First-principles data

We ran r²SCAN+rVV10 on a surface Zr atom (bonded to 6 O, and to F of the adsorbate; 0.9 Å below the adsorbate-free surface's top heavy atom; one of 2 alike) beside intact adsorbed octafluorocyclobutane on clean monoclinic ZrO2(-111) slab (adsorption density 0.75 nm⁻²) and found that its shortest bond length Zr-O is 1.98 Å, its longest bond length Zr-O is 2.29 Å and its bond length Zr-F (to the adsorbate) is 2.68 Å.